DFT results

At the r2SCAN+rVV10 with HSE06 band edges level, the hexagonal Ta2GaC (0001)/cubic ZrO2 (111) contact (remark: this method failed a lab check: a barrier's change between two metals on one substrate) shows an electron barrier of 0.99 eV and a hole barrier of 4.01 eV.
At the r2SCAN level, BeNb on a-HfO2 (remark: a learned potential made the glass; this method failed a lab check: effective work function on HfO₂) shows an effective work function of 3.612 eV.
According to r2SCAN+rVV10, tetragonal Pt2Si (112) on a cubic Cu3NbSe4 (110) substrate has a shortest distance across of 2.37 Å and an interface dipole of 1.01 eV.
According to r2SCAN+rVV10, hexagonal TiB2 (10-12) on a body-centered cubic Nb (110) substrate has a work of separation of 5.06 J/m², a shortest distance across of 2.26 Å and a contact potential of 0.40 eV.